Calculated properties

AuSbTe4 [P-3m1], wavelength: 633, thickness: 10 / r²SCAN+D4, from the optical spectrum / plasma energy of the free electrons 4.30 eV
uranium manganese carbide U2Mn2C3 [C2/m] / r²SCAN, from the optical spectrum / plasma energy of the free electrons 1.60 eV
barium manganese germanide Ba8MnGe [P4/nmm], wavelength: 555, thickness: 10 / r²SCAN, from the optical spectrum / plasma energy of the free electrons 1.28 eV
aluminum titanium nitride AlTi4N5 [I4/mmm] / r²SCAN, from the optical spectrum / plasma energy of the free electrons 6.27 eV
lanthanum copper oxide La3Cu2O6 [I4/mmm] / r²SCAN, from the optical spectrum / plasma energy of the free electrons 2.79 eV
LiMgAu2Sn2 intermetallic [P-4m2], wavelength: 633, thickness: 10 / PBEsol, from the optical spectrum / plasma energy of the free electrons 6.51 eV
bismuth gallium oxide Bi2GaO5 [C2/c] / r²SCAN, from the optical spectrum / plasma energy of the free electrons 0.88 eV
Cu3BS4 [P-43m] / r²SCAN, from the optical spectrum / plasma energy of the free electrons 3.13 eV